TaSn₃S₄Se₄ in Pm, No. 6
functional: optB88-vdW
DOS near E_F (about ±0.4 eV): 0.244 states/eV per atom

PtGe₂(110) surface in Pnnm, No. 58, film thickness 16.9 Å
functional: HSEsol
DOS near E_F (about ±0.4 eV): 0.273 states/eV per atom